tetragonal NaPdTl<sub>2</sub>F<sub>6</sub> (space group I4/mmm) / SOGGA / mean atomic volume: 15 Å^3/atom
tetragonal Y<sub>4</sub>Zn<sub>4</sub>AlPb (space group P4/m) / GGA-PBEsol / mean atomic volume: 22 Å^3/atom
rhombohedral Sn<sub>2</sub>PSe<sub>2</sub> (space group R-3m), +0.8% uniaxial deformation along [11-20] / rev-vdW-DF2 / mean atomic volume: 25 Å^3/atom
orthorhombic C<sub>7</sub>BrF<sub>4</sub>N (space group Pna2<sub>1</sub>) / LDA / hole effective mass (harmonic mean over directions): 2.795 m0